Calculated properties

[B3LYP-D4/C-PCM] wet-etch step in which HF in water breaks the Si-Br bond of SiH₃-Br, 3 added explicit waters, c(etchant) = 1 mol/L, along the associative path (remark: this method missed its lab check): rise in G at 25 °C evaluated between the same two points as the ωB97M-V barrier = 28.7 kJ/mol
[LAK on r2SCAN geometries] amorphous In-Ga-Zn-O (In:Ga:Zn = 1:3:2), O atom (bonded to 1 In and 2 Ga; 3.66 Å from the defect) at interstitial H (charge +1; as a hydroxyl; nearest metals Zn at 2.4 Å, Zn at 2.5 Å, Ga at 2.6 Å, Zn at 2.7 Å and In at 2.7 Å) (remark: such values missed their lab check; a learned potential made the glass): electric quadrupole coupling constant C_Q of the O-17 nucleus = 4.28 MHz
[vdW-DF2] Hf(NMe2)4 adsorbed on bare RuO2(110), coverage 0.85 per nm², intact (remark: the same calculation in r2SCAN+rVV10 missed its lab check; partly dissociated, with a bond stretched by over 18%; at best metastable, as a reacted form is lower in r2SCAN+rVV10): adsorption energy E_ads (negative = exothermic) = -3.40 eV
[transition-state theory on optB88-vdW//r2SCAN+rVV10 (no better than guessing on published processes)] bare W(110) vs. a-SiO₂ (4.1 OH/nm²), initial uptake of WCl5 after the inhibitor acetylacetone (enol) (100 Pa; a layer with a one-molecule gap in each cell wherever it stays), at 10 Pa precursor (remark: r2SCAN+rVV10 missed its lab check on sticking probabilities; first steps on ideal surfaces, not a film's selectivity; one patch of a glass that a learned potential made; the slab has a lower form; this approach missed its lab check on selectivity; uptake on W(110) may be too high): log10 of the uptake rate ratio of W(110) to SiO₂ at 250 °C = 0.1, log10 of the uptake rate ratio of W(110) to SiO₂ at 400 °C = 0.7, log10 of the uptake rate ratio of W(110) to SiO₂ at 550 °C = 1.2
[DFT-HSE06] ordered Hf₀.₅Zr₀.₅O₂ (space group No. 7), H in an interstitial position complexed with Al substituting for Hf (Hᵢ–Al_Hf), ordered alloy, ground-state structure in each charge state (remark: not checked against measurements): ΔEf (q = 0) at a hydrostatic volume change ΔV/V0 = -1.5% = -24 meV, ΔEf (q = 0) at a hydrostatic volume change ΔV/V0 = +1.5% = 8 meV, formation enthalpy change of the defect in charge state 0 with -2% equibiaxial strain in the (001) plane = -127 meV, formation enthalpy change of the defect in charge state 0 with +2% equibiaxial strain in the (001) plane = -1 meV, ΔEf (q = 0) at -1% strain under uniaxial stress along [100] = 50 meV, ΔEf (q = 0) at +1% strain under uniaxial stress along [100] = -64 meV
[r2SCAN ΔSCF on r2SCAN+rVV10 geometries] clean Ru(0001), surface Ru atom (bonded to 9 Ru, and to 2 C and N of the adsorbate; 0.1 Å below the adsorbate-free surface's top heavy atom) beside intact adsorbed benzotriazole, at a coverage of 0.99/nm² (remark: its lab check passed, but had no case like this): Fermi-referenced Ru 3d5/2 XPS binding energy calibrated to a single measured peak = 279.59 eV, binding energy offset of the ruthenium 3d5/2 photoemission peak from the substrate's own peak = -0.40 eV, initial-state contribution to the Ru 3d5/2 core-level shift relative to the substrate peak = -0.42 eV, screening component of the substrate-referenced ruthenium 3d5/2 binding-energy shift = 0.02 eV
[HSE06 on r2SCAN geometries] amorphous In-Ga-Zn-O (In:Ga:Zn = 4:1:1), Ga atom (neighbours O at 1.89, 1.91, 1.93 and 2.05 Å; nearest metal Ga at 2.86 Å; 1.9 Å from the defect) with the most spin in its sphere at an O vacancy holding one H (charge 0; as H on metal; the missing O was bonded to 3 In and 1 Zn; nearest metals In at 1.9 Å, Ga at 1.9 Å, In at 2.5 Å, In at 3.0 Å and Zn at 3.0 Å) (remark: a learned potential made the glass; the structure isn't a minimum in HSE06; it may ionize in a larger cell; this form is never the stable one in HSE06): s-orbital spin population in the atom's PAW sphere = 0.060 electrons, p-orbital spin population in the atom's PAW sphere = 0.079 electrons, local d spin magnetization in the PAW sphere = 0.011 electrons
[rev-vdW-DF2] the reaction HCN* → CH* + N* on Si-terminated NbSi2(10-12) (remark: the barrier may be far too high, as the path may not begin at the reactant's lowest pose): stretched C-N bond length in the TS geometry (bond breaking) = 1.78 angstrom, rigid-slab imaginary frequency at the first-order saddle point, given as a positive number = 512 1/cm, net Bader charge of the adsorbate at the transition state = -2.43 e, change in forward activation energy on including zero-point energy = -0.09 eV
[CCSD(T)//PBE0-D3(BJ)] the gas-phase reaction CdI2 → CdI + I: DH_298 (bond dissociation enthalpy) = 276.8 kJ/mol
[ωB97M-V//r2SCAN+rVV10] hydroxylated monoclinic ZrO2(-111), with 4.5 bridging OH per nm², reaction O-H* + Ru(EtCp)2 → O-Ru(EtCp)* + EtCpH (Ru(EtCp)2 = bis(ethylcyclopentadienyl)ruthenium) at a full inhibitor layer of butanethiol (bound by BuSH + OH* → C4H9S* + H2O; 3.0 per nm²), less one molecule per cell,, 1.33 nm² cell (remark: not checked against measurements; other bonds change too): ΔE_rxn (separated reactants → adsorbed products) = 1.57 eV, reaction energy including product desorption, relative to the separated reactants = 1.18 eV
[a mean-field microkinetic model on r2SCAN+rVV10//rev-vdW-DF2 (worse than guessing on published processes)] CoCp(CO)2/SiHCl₃/H₂ thermal ALD process for CoSi on Co/Si-terminated CoSi(100), doses: 10 Pa for 2 s then 100 Pa for 10 s then 100 Pa for 10 s, with 5 s purges (remark: this model missed its lab check; growth from the precursor alone may be false; the model has no sink for the precursor's carbon, so any that stays limits growth; some by-products' volatility is assumed; the slab's lower magnetic state isn't used; no growth of CoSi; that may be false, as this functional puts deposition too far uphill): net Co GPC at 200 °C = 0.00 atoms/nm², net Si GPC at 200 °C = 0.00 atoms/nm²
[scalar-relativistic LDA] an isolated pair of neutral Rh and Bi atoms, lowest electronic state found, head-on collision, by centre-of-mass energy (remark: not checked against measurements): minimum internuclear distance at a collision energy of 300 eV = 1.009 angstrom, minimum internuclear distance at a collision energy of 1000 eV = 0.757 angstrom, minimum internuclear distance at a collision energy of 3000 eV = 0.556 angstrom